First-principles data

- Li2PdAl (space group F-43m), Ge substituting for Al, 1 in 8: MACE-MPA-0 (machine-learned potential) substitution energy -0.2 eV
- rhombohedral Li₄AgCl₅ (space group R3̄m, #166), substitutional Hg on the Li site (Hg_Li) (site 2 of 2), 1 in every 12 substituted: PET-OMat-S (machine-learned potential) substitution energy 3.8 eV
- hexagonal ordered Sn₁.₅Ge₁.₅N₄ (space group P6̄, #174), substitutional C on the N site (C_N) (next to 3 Sn), 1 in every 16 substituted: PBEsol substitution energy 2.8 eV
- CaF2-type PtGa₂, substitutional Zn on the Ga site (Zn_Ga), 1 in every 16 substituted: PET-OMat-S (machine-learned potential) substitution energy 0.2 eV
- tetragonal Ge₂SiC (space group P4̄m2, #115), substitutional Al on the Si site (Al_Si), 1 in every 8 substituted: rev-vdW-DF2 (remark: doubtful: it includes the strain energy of another functional's geometry) substitution energy 0.6 eV
- rhombohedral ordered Cd₀.₅Hg₀.₅Se₀.₂₅Te₀.₇₅ (space group R3m, #160), substitutional Al on the Hg site (Al_Hg) (next to 4 Te), 1 in every 8 substituted: r2SCAN+D4 (remark: doubtful: it includes the strain energy of another functional's geometry) substitution energy -0.4 eV
- monoclinic TiSn₂S₆ (space group C2/m, #12), substitutional Bi on the Sn site (Bi_Sn), 1 in every 6 substituted: PET-OMAD-S+D3(BJ) (machine-learned potential) substitution energy 1.2 eV
- rhombohedral ordered AlP₀.₆As₀.₄ (space group R3m, #160), substitutional Sn on the As site (Sn_As) (site 1 of 2), 1 in every 8 substituted: LDA (remark: doubtful: it includes the strain energy of another functional's geometry) substitution energy 2.3 eV